{"formula": "amorphous InGaZnO4 (cooled at 270 K/ps)", "case": "Zn atom (bonded to 4 O; to 5 O without the defect; 2.47 Å from the defect) at an O vacancy (charge +2; the missing O was bonded to 2 In, 1 Ga and 1 Zn; nearest metals In at 2.3 Å, Zn at 2.5 Å, In at 3.0 Å, Ga at 3.3 Å and Ga at 3.4 Å)", "xc": "LAK on r²SCAN geometries", "remark": "such values missed their lab check; a learned potential made the glass; includes a lasting rearrangement of the glass", "quadrupole coupling C_Q of ⁶⁷Zn [MHz]": -20.4}